{"compound": "Ca3ScAu4", "space_group": "P4/mmm", "system": "-1.5% equibiaxial strain in (001)", "method": "PET-MAD-S 1.6 (machine-learned potential)", "volume per atom [Å3/atom]": 22}
{"compound": "K2AgMnBr6", "space_group": "C2/m", "system": "alternating spin-up and spin-down (110) planes", "method": "HSE06 hybrid DFT", "maximum local spin moment [Bohr magnetons]": 4.189}
{"compound": "Y5NiSe4", "space_group": "I4/m", "system": "+2.4% equibiaxial strain in (001)", "method": "PBEsol+DMFT", "largest screened d-shell local moment in the paramagnetic phase [Bohr magnetons]": 0.030, "maximum short-time (τ = 0) d-shell moment [Bohr magnetons]": 1.037, "quasiparticle mass enhancement": 1.021}
{"compound": "V2MoGe2", "space_group": "P4/mbm", "system": "-1% equibiaxial strain in (110)", "method": "r2SCAN+SOC", "electronic DOS in a window of about ±0.2 eV centered on the Fermi energy [states/eV per atom]": 0.801}
{"compound": "Ni6Al5Pb", "space_group": "Cmmm", "method": "r2SCAN+rVV10", "calculated energy gap [eV]": 0.0}
{"compound": "Mg2HgZnS4", "space_group": "I-42m", "method": "HSE06 hybrid DFT", "volume per atom [Å3/atom]": 23}
{"compound": "Ge3Si", "space_group": "C2/m", "method": "GGA-PBEsol", "hole conductivity effective mass (directional harmonic mean) [m_0]": 0.086}
{"compound": "GdCo2Ge2", "space_group": "I4/mmm", "method": "PBEsol+DMFT", "largest screened d-shell local moment in the paramagnetic phase [Bohr magnetons]": 0.184, "maximum short-time (τ = 0) d-shell moment [Bohr magnetons]": 1.413, "quasiparticle mass enhancement": 1.317}
{"compound": "Sr4Ru2CoNiSi4", "space_group": "P1", "method": "optPBE-vdW", "remark": "doubtful: it includes the strain energy of another functional's geometry", "formation energy [eV per atom]": -0.5}
{"compound": "Ti5Mo4", "space_group": "P-3m1", "method": "PET-OMat-S (machine-learned potential)", "single-crystal elastic constant C44 [GPa]": 29.27, "Poisson's ratio (Voigt–Reuss–Hill average)": 0.426, "polycrystalline longitudinal sound velocity [km/s]": 5.022, "polycrystalline transverse sound velocity [km/s]": 1.799, "θD^el [K]": 240.6}
{"compound": "V3Ag", "space_group": "Pm-3m", "method": "PET-OMAD-S (machine-learned potential)", "Hill shear modulus [GPa]": 24.36, "Hill Young's modulus EH [GPa]": 69.64, "single-crystal elastic constant C11 [GPa]": 167.2, "single-crystal elastic constant C12 [GPa]": 162.7, "single-crystal elastic constant C44 [GPa]": 70.84, "Poisson's ratio (Voigt–Reuss–Hill average)": 0.429}
{"compound": "Sb2AsBi", "space_group": "I-42d", "method": "r2SCAN meta-GGA", "ρ [g/cm3]": 7.894, "mean nearest-neighbour (NN) spacing [Å]": 3.000, "unit-cell parameter a [Å]": 8.404, "c-axis lattice parameter [Å]": 6.283, "average distance from the Sb site to its 4 nearest neighbors [Å]": 3.058}